DFT results

TaNb2Te2Se4 (space group P3m1) was studied in r²SCAN+rVV10, where its nearest neighbours (Nb–Se) equals 2.62 Å and its nearest neighbours (Ta–Te) equals 2.77 Å.